Within r²SCAN, ordered InSe0.5S0.5 (No. 187) is found to have an orientationally averaged effective hole mass (harmonic average) of 0.253 mₑ.
Within GGA-PBE, ZnSiO3 (R32) (remark: doubtful) is found to have an orientationally averaged effective hole mass (harmonic average) of 1.335 mₑ.
ScCu3Se3 (No. 148) (+3% biaxial (0001) strain at constant perpendicular cell length) was studied in r²SCAN (remark: doubtful: the result may have an error that comes from the set-up or the analysis), where its orientationally averaged effective hole mass (harmonic average) equals 0.550 mₑ.
Within GGA-PBEsol, vacancy-ordered double perovskite Rb2SnBr6 (Fm-3m) (-1.5% biaxial strain in the (001) plane) (remark: doubtful) is found to have an orientationally averaged effective hole mass (harmonic average) of 0.988 mₑ.
A 2D sheet of AgInI2 (uniaxial ε = -1.6% along the shortest lattice translation) was studied in GGA-PBE (remark: doubtful), where its orientationally averaged effective hole mass (harmonic average) equals 0.855 mₑ.
ordered AlP0.25As0.75 (No. 25) (-1.6% (001) biaxial strain) was studied in GGA-PBE, where its orientationally averaged effective hole mass (harmonic average) equals 0.400 mₑ.
Within r²SCAN, Ba2TiSnO6 (Pmm2) (remark: doubtful) is found to have an orientationally averaged effective hole mass (harmonic average) of 1.157 mₑ.
InGaAl2P4 (No. 115) was studied in AM05, where its orientationally averaged effective hole mass (harmonic average) equals 0.265 mₑ.
ordered Ge0.25Si0.75O2 (No. 12) was studied in GGA-PBE, where its orientationally averaged effective hole mass (harmonic average) equals 1.311 mₑ.
Within GGA-PBE, LuYO3 (No. 156) (under an applied pressure of 10 GPa) is found to have an orientationally averaged effective hole mass (harmonic average) of 0.937 mₑ.
Within GGA-PBE, In2Ga2Al3As7 (No. 119) is found to have an orientationally averaged effective hole mass (harmonic average) of 0.092 mₑ.
Within DFT-LDA, AuGaCl4 (No. 12) (remark: doubtful) is found to have an orientationally averaged effective hole mass (harmonic average) of 3.052 mₑ.